Computed values

HfScCo [Ima2] by hybrid DFT (HSE06) (remark: doubtful) → enthalpy of mixing ΔH$_{mix}$ from the I4/mcm end members Sc$_2$Co and Hf$_2$Co 32.51 meV/atom